{"formula": "tetragonal Ba2AgSbO6", "sg": "I4/m", "xc": "r2SCAN", "E_f [eV atom⁻¹]": -1.90}